First-principles data

## amorphous SiO₂ with 4.1×10¹⁴ OH/cm², reaction OH* + CF3COOH → O2CCF3* + H2O, 1.45 nm² supercell, gas pressure 10 Pa
transition-state theory on HSE06-D3(BJ)//r2SCAN+rVV10 results
remark: r2SCAN+rVV10 missed its lab check on sticking probabilities; one patch of a glass that a learned potential made; the slab has a lower form
log10 of the site-normalised net rate (s⁻¹) at 150 °C, parallel reactions not considered: -4.7
log10 of the site-normalised net rate (s⁻¹) at 250 °C, parallel reactions not considered: -4.2
log10 of the site-normalised net rate (s⁻¹) at 350 °C, parallel reactions not considered: -3.9
log10 of the site-normalised net rate (s⁻¹) at 450 °C, parallel reactions not considered: -3.6

## the gas-phase reaction SeH(SH) → Se + H2S
transition-state theory on ωB97M(2)//PBE0-D3(BJ) results
remark: not checked against measurements; the saddle lies below the separated products; the products need a change of spin
decadic logarithm of k∞ in s⁻¹ at a temperature of 200 °C: -5.0
decadic logarithm of k∞ in s⁻¹ at a temperature of 300 °C: -1.9
decadic logarithm of k∞ in s⁻¹ at a temperature of 400 °C: 0.4

## bare rhodium (111) facet, etch step HCl(g) → Cl (on 3 Rh) + H (on 3 Rh) (HCl breaking its H-Cl bond), cell area 0.99 nm²
rev-vdW-DF2//r2SCAN+rVV10 results
remark: not checked against measurements; its electronic state is in doubt; r2SCAN+rVV10's magnetism here may be an artefact
ΔE_rxn (separated reactants → product): -1.71 eV

## freestanding (001)-oriented HfO₂ thin film 6 cation layers thick, cut from the ferroelectric orthorhombic Pca2_1 phase, polar axis ∥ c, biaxial strain ε = +3%, uncapped, P+ and P− faces as in the as-cut film
r2SCAN+rVV10 results
remark: this method missed its lab check; the film left that phase as it relaxed, and what it became depends on the search
Δd_1,2/d_bulk (cation layers counted from the positive-polarization face): -12.2 %
Δd_2,3/d_bulk (cation layers counted from the positive-polarization face): 11.9 %
Δd_3,4/d_bulk (cation layers counted from the positive-polarization face): -10.3 %
Δd_4,5/d_bulk (cation layers counted from the positive-polarization face): 11.9 %
Δd_5,6/d_bulk (cation layers counted from the positive-polarization face): -12.2 %